Simulation summary

corundum (aluminium oxide), Zr_{Al}-Hf_{Al} complex, charge +1, spin 1/2, about C3 symmetry, nucleus: Al with 6 O at 1.81 to 1.99 Å, 2.93 Å from the atom with the most spin, mean of 3 alike by DFT-HSE06 → ²⁷Al CQ 2.39 MHz, quadrupolar asymmetry parameter ηQ 0.86, atomic spin population (Voronoi partitioning) 0.002 electrons, atomic d spin population ρd (PAW sphere) 0.001 electrons
wurtzite aluminium nitride, Sc_{Al}-S_{N} complex, charge 0, spin 1/2, about Cs symmetry, nucleus: Al with 4 N at 1.85 to 1.95 Å, 2.81 Å from the atom with the most spin by r2SCAN on HSE06 geometries → ²⁷Al CQ 3.30 MHz, atomic spin population (Voronoi partitioning) 0.014 electrons